First-principles data

Ca4ZnO5 (space group I4), (130) surface
functional: r²SCAN+rVV10
ionization potential (IP): 4.21 eV

CuAlTe2 (space group I-42d), (110) surface
functional: r²SCAN+rVV10
ionization potential (IP): 5.19 eV

orthorhombic BeGeN2 (space group C222, no. 21), (011) surface plane
functional: r2SCAN
ionization potential (IP): 6.12 eV

orthorhombic Ti2GeO6 (space group Ibam, no. 72), (100) surface plane
functional: r²SCAN+rVV10
ionization potential (IP): 7.63 eV

manganochromite (MnCr2O4), (100) surface plane
functional: r²SCAN+U
ionization potential (IP): 4.89 eV

chalcopyrite CdSnAs2, (110) surface plane
functional: r²SCAN+rVV10
ionization potential (IP): 5.18 eV

tetragonal Li2SrSnTe4 (space group I-42m, no. 121), (100) surface plane
functional: r²SCAN+rVV10
ionization potential (IP): 6.03 eV

WO3 (space group P21/c), (001) surface
functional: r2SCAN
ionization potential (IP): 8.12 eV

SrRu2O6 (space group P-31m), (0001) surface
functional: r2SCAN
ionization potential (IP): 3.52 eV

tetragonal CdSb2O6 (space group P42/mnm, no. 136), (100) surface plane
functional: r2SCAN
ionization potential (IP): 8.29 eV

monoclinic SrYCl5 (space group C2/c, no. 15), (11-1) surface plane
functional: r2SCAN
ionization potential (IP): 7.77 eV

Ag5SbS4 (space group Cmc21), (100) surface
functional: r²SCAN+rVV10
ionization potential (IP): 5.25 eV

hexagonal La3CdAlS7 (space group P63, no. 173), (10-10) surface plane
functional: r2SCAN
ionization potential (IP): 5.33 eV

åkermanite-type Ba2MnGe2O7, (101) surface plane
functional: r²SCAN+U
ionization potential (IP): 4.42 eV

triclinic Cu3Mo2O8(OH)2 (space group P-1, no. 2), (12-1) surface plane
functional: r²SCAN+U
ionization potential (IP): 7.41 eV

CdInPSe (space group R3m), (11-20) surface
functional: r²SCAN+rVV10
ionization potential (IP): 5.70 eV

orthorhombic Hg2BeTe3 (space group Cmc21, no. 36), (100) surface plane
functional: r2SCAN
ionization potential (IP): 5.22 eV

ilmenite LiNbO3, (0001) surface plane
functional: r2SCAN
ionization potential (IP): 7.01 eV

monoclinic Ni2V2O7 (space group P21/c, no. 14), (010) surface plane
functional: r²SCAN+U
ionization potential (IP): 8.05 eV

orthorhombic K2CuTaSe4 (space group Fddd, no. 70), (001) surface plane
functional: r2SCAN
ionization potential (IP): 4.69 eV

orthorhombic Na3SF (space group Pnma, no. 62), (100) surface plane
functional: r²SCAN+rVV10
ionization potential (IP): 3.32 eV

monoclinic NaVO2F2 (space group P21, no. 4), (001) surface plane
functional: r²SCAN+rVV10
ionization potential (IP): 7.57 eV

InGaAsP (space group R3m), (11-20) surface
functional: r2SCAN
ionization potential (IP): 5.11 eV

orthorhombic Al2SnO4 (space group Ama2, no. 40), (100) surface plane
functional: r2SCAN
ionization potential (IP): 6.74 eV